Calculated properties

We ran HSEsol on AgNi3Cu2 (space group #164) (remark: doubtful: the cell isn't fully relaxed) and found that its net magnetization is 0.5 μ_B/atom. We ran DFT (r2SCAN) on WMo3N4 (space group #12) (-1% uniaxial deformation along [001]) and found that its calculated electronic band gap is 0.0 eV. When SnTiBr6 (space group #12) is calculated with rev-vdW-DF2, the average volume per atom is 31 A^3/atom. When VWMoMn (space group #131) (-1% uniaxial deformation along [001]) is calculated with DFT (r2SCAN), the calculated electronic band gap is 0.0 eV.